Simulation summary

Task: estimate the DFT-r2SCAN result for hexagonal Si₂O₃F₂ [P6mm, #183].
Answer: net magnetic moment μ 0.0 Bohr magnetons per atom

Task: estimate the DFT-r2SCAN result for orthorhombic AgScMoO₅ [Pna2₁, #33].
Answer: net magnetic moment μ 0.0 Bohr magnetons per atom

Task: estimate the r²SCAN+rVV10 result for monoclinic YRuO₄ [P2/c, #13].
Answer: net magnetic moment μ 0.0 Bohr magnetons per atom

Q: What does r²SCAN+U give for tetragonal Cu₃VO₅ [P4/nmm, #129]?
A: The net magnetic moment μ is 0.0 Bohr magnetons per atom.

Task: estimate the HSE06+D3 result for orthorhombic N₃Cl [Cmc2₁, #36].
Answer: net magnetic moment μ 0.0 Bohr magnetons per atom

Q: What does r²SCAN+U give for triclinic Ga₃TiO₆ [P1̄, #2]?
A: The net magnetic moment μ is 0.0 Bohr magnetons per atom.

Task: estimate the r²SCAN+rVV10 result for In5BiSe [C2/m].
Answer: net magnetic moment μ 0.0 Bohr magnetons per atom

Task: estimate the DFT-r2SCAN result for orthorhombic NiZn₂Al [Pmma, #51].
Answer: net magnetic moment μ 0.0 Bohr magnetons per atom

Task: estimate the r²SCAN+rVV10 result for triclinic Ag₄NiTe₄ [P1̄, #2].
Answer: net magnetic moment μ 0.0 Bohr magnetons per atom

Q: What does DFT-r2SCAN give for tetragonal Co₄Ga [I4/m, #87]?
A: The net magnetic moment μ is 1.3 Bohr magnetons per atom.

Q: What does DFT-r2SCAN give for monoclinic BaCrHfO₆ [P2₁, #4]?
A: The net magnetic moment μ is 0.0 Bohr magnetons per atom.

Q: What does DFT-r2SCAN give for cubic Zr₄Os₈Si₃B [Pm3̄m, #221]?
A: The net magnetic moment μ is 0.0 Bohr magnetons per atom.

Q: What does DFT-HSE06 give for rhombohedral MoBO₃ [R3̄c, #167]?
A: The net magnetic moment μ is 0.0 Bohr magnetons per atom.

Q: What does DFT-r2SCAN give for tetragonal Ba₄CoFeN₄ [P4/mmm, #123] (remark: the magnetic order is undecided)?
A: The net magnetic moment μ is 0.5 Bohr magnetons per atom.

Q: What does DFT-PBEsol give for hexagonal Ta₂Ir₅Si [P6̄2m, #189]?
A: The net magnetic moment μ is 0.0 Bohr magnetons per atom.

Q: What does r²SCAN+rVV10 give for monoclinic AlNO₄ [Cm, #8]?
A: The net magnetic moment μ is 0.0 Bohr magnetons per atom.

Q: What does DFT-r2SCAN give for Mn3FeGe3 [Cm]?
A: The net magnetic moment μ is 0.0 Bohr magnetons per atom.

Q: What does DFT-r2SCAN give for orthorhombic InTiWN₂ [Cmcm, #63]?
A: The net magnetic moment μ is 0.0 Bohr magnetons per atom.

Task: estimate the r²SCAN+U result for trigonal NiPtGeO₅ [P3̄, #147] (remark: the magnetic order is undecided).
Answer: net magnetic moment μ 0.1 Bohr magnetons per atom

Task: estimate the DFT-r2SCAN result for trigonal AgSc(TeO₃)₂ [P3̄, #147].
Answer: net magnetic moment μ 0.0 Bohr magnetons per atom

Q: What does DFT-r2SCAN give for Ni2NbSi [Pmn21]?
A: The net magnetic moment μ is 0.0 Bohr magnetons per atom.

Q: What does DFT-r2SCAN give for triclinic BaCoGaN₂ [P1, #1] (remark: the magnetic order is undecided)?
A: The net magnetic moment μ is 0.0 Bohr magnetons per atom.

Task: estimate the DFT-r2SCAN result for monoclinic Sr₅GeAs₂ [P2₁/c, #14].
Answer: net magnetic moment μ 0.0 Bohr magnetons per atom

Q: What does DFT-r2SCAN give for monoclinic WRuIr₂Pt [Cm, #8]?
A: The net magnetic moment μ is 0.0 Bohr magnetons per atom.